DFT results

compound  case  method  remark  energy of the heaped or upright form less the flat-lying form [eV]
a 6-atom Sn cluster on Si(111), with one H on each top Si atom  unreacted with the surface  rev-vdW-DF2  the same calculation in r2SCAN+rVV10 missed its lab check; the flat form isn't level  -1.29
cluster of 4 Ni atoms on freestanding single-layer MoS$_2$ with one S vacancy per 16 top-layer S sites  no reaction with the surface  HSE06+D3(BJ)//r2SCAN+rVV10  the same calculation in r2SCAN+rVV10 missed its lab check  -0.92
adsorbed iridium cluster of 4 atoms on the clean Ti-terminated TiN(111) surface  no reaction with the surface  r2SCAN+rVV10  this method missed its lab check; a larger cell may hold a lower, longer shape; the program warned about an electronic state; the slab's magnetism may be an artefact  3.55
a 5-atom Cu cluster on W(110)  unreacted with the surface  RPBE  the same calculation in r2SCAN+rVV10 missed its lab check  0.85
3-atom Mo cluster on the hydroxylated α-Al$_2$O$_3$(0001) surface (bridging OH density 15.3 nm⁻²)  no reaction with the surface  rev-vdW-DF2  the same calculation in r2SCAN+rVV10 missed its lab check; the flat form isn't level  -0.05
adsorbed W cluster of size n = 5 on Ta(110)  no reaction with the surface  RPBE  the same calculation in r2SCAN+rVV10 missed its lab check  1.35
adsorbed In cluster of size n = 5 on Al(111)  no reaction with the surface  PBEsol  the same calculation in r2SCAN+rVV10 missed its lab check  0.43
a 6-atom Ag cluster on Ir(111)  unreacted with the surface  r2SCAN+rVV10  this method missed its lab check  0.57